We ran rev-vdW-DF2 on a single As-for-Si substitution 3.3 Å under the mixed Ni–Si termination of NiSi(010) (lattice constants ordered b < a < c) (remark: this method missed its lab check on pure metals) and found that its ΔE$_{sub}$ (As from AsH$_{3}$(g) − 3/2 H$_{2}$(g), Si to Si(s)) is -0.13 eV and its E$_{seg}$ (vs. equivalent site 5.0 Å deep, negative when this site is preferred) is -0.01 eV. We ran PBEsol on r2SCAN+rVV10 geometries on a slab model of the orthorhombic Pca21 Hf$_{0.5}$Zr$_{0.5}$O$_{2}$ (010) surface (free-standing, 4 cation layers) (polar axis along c, alternating Hf and Zr planes, 2 H$_{2}$O adsorbed per 27 Å² surface cell on each side) (remark: not checked against measurements) and found that its relative energy (references: bulk monoclinic P21/c and free H$_{2}$O, 0 K) is -5.1 meV per cation and its energy of the uncleaved crystal above the bulk monoclinic phase (space group P21/c) is 55.2 meV per cation. We ran r2SCAN on ZB AlN containing 33.3% ytterbium (cation basis) (fully relaxed Al$_{32}$Yb$_{16}$N$_{48}$ supercell, one special quasi-random structure) (remark: not checked against measurements) and found that its E − E$_{wz}$ is 99.7 meV per formula unit. When SnO$_{2}$ (tetragonal, P42/mnm) with 2.08% Nb occupancy of the Sn site (5.7×10²⁰ cm⁻³) (neutral dopants on a regular lattice, r2SCAN cell of the dopant-free crystal) is calculated with r2SCAN (remark: not checked against measurements; dopant states pin the Fermi level, so the carrier count is an estimate), the difference in Fermi level depth in the conduction band (with SOC minus without, undoped host, rigid bands, equal electron count) is -0.001 eV. When the reaction Ru(tmm)(CO)3 → Ru(tmm)(CO)2* + CO (Ru(tmm)(CO)3 = tricarbonyl(trimethylenemethane)ruthenium) at a full inhibitor layer of pyridine (bound by pyridine + H* → C5H6N*; 1.4 per nm²) on non-crystalline TiO$_{2}$ with 4.1 surface OH groups per square nanometer (supercell area of 1.46 nm²) is calculated with HSE06-D3(BJ)//r2SCAN+rVV10 (remark: not checked against measurements; an unconfirmed saddle; one patch of a glass that a learned potential made; the reference layer relaxed to a lower form), the apparent activation energy relative to the separated reactants is 0.92 eV, the activation barrier from the adsorbed state is 1.77 eV and the ΔE$_{TS}$ = E$_{TS}$(with inhibitor) − E$_{TS}$(without inhibitor), best site on each surface is 0.12 eV. When an O atom (neighbours Zn at 1.95 Å (which has 4 O), Zn at 1.96 Å (4 O), In at 2.07 Å (4 O); 2.32 Å from the defect) at an O vacancy (charge +1; the missing O was bonded to 1 In, 1 Ga and 2 Zn; nearest metals Ga at 1.8 Å, Zn at 1.9 Å, In at 2.5 Å, Zn at 2.8 Å and Ga at 3.6 Å) in a-InGaZnO$_{4}$ (cooling rate 3 K/ps) is calculated with LAK on r2SCAN geometries (remark: not checked against measurements; a learned potential made the glass; it may ionize in a larger cell; this form is never the stable one in HSE06), the isotropic ¹⁷O hyperfine constant a$_{iso}$ is -81.0 MHz, the principal value of A(¹⁷O) with the smallest magnitude is -68.0 MHz, the ¹⁷O HFC tensor principal value of intermediate magnitude is -69.0 MHz and the ¹⁷O hyperfine tensor eigenvalue of greatest magnitude is -106 MHz. When diffusion of H along the Σ3 (111) symmetric tilt grain boundary with a [1-10] tilt axis in bcc Mo is calculated with PBEsol (remark: the same calculation in r2SCAN missed its lab check), the E$_{seg}$ relative to the most stable bulk Mo site (negative = bound) is -0.98 eV. When TS2 for Si–O cleavage in Si(OH)F$_{2}$-OSiH$_{3}$ (SiO$_{2}$ cluster model) by F⁻ in water (3 further explicit waters, etchant at 1 mol/L, associative path; at this point: Si-O forms) is calculated with B3LYP-D4/C-PCM, the d(Si–O) for the bond to the leaving group is 1.668 Å, the unsigned wavenumber of the imaginary mode is 69 cm-1, the forming Si–O bond distance is 2.787 Å and the angle θ between the incipient bond and the bond to the leaving group (LG) is 174 °.